First-principles data

r2SCAN + T-matrix and Boltzmann transport gives a Re_Ga center in wurtzite gallium(III) nitride (P63mc, No. 186) (q = +2, S = 2/2, n_def = 1×10²⁰ cm⁻³, without phonon–carrier scattering, orientational average) (remark: this method missed its lab check on dopants that give free carriers; the defect's scattering is probably a little low; leaves out scattering by the defect's spin or reorientation) a lattice thermal conductivity at 300 K (free paths limited by boundaries to 20 nm) of 15.2 W/(m K), a lattice thermal conductivity at 300 K (free paths limited by boundaries to 100 nm) of 29.8 W/(m K) and a lattice thermal conductivity at 300 K (free paths limited by boundaries to 1000 nm) of 49.8 W/(m K).

PBEsol (partly with r2SCAN force constants) + T-matrix and Boltzmann transport predicts that a Re_C center in zinc-blende carborundum (defect charge +1, 2S = 2, Re in a relaxed off-centre position, n_def = 1×10²⁰ cm⁻³, phonon-carrier scattering not included) (remark: the same calculation in r2SCAN missed its lab check on dopants that give free carriers; the defect's scattering is probably a little low; leaves out scattering by the defect's spin or reorientation; from a small supercell, whose images affect the defect strongly) has a lattice thermal conductivity at 300 K (free paths limited by boundaries to 20 nm) of 25.4 W/(m K), a lattice thermal conductivity at 300 K (free paths limited by boundaries to 100 nm) of 47.7 W/(m K) and a lattice thermal conductivity at 300 K (free paths limited by boundaries to 1000 nm) of 66.8 W/(m K).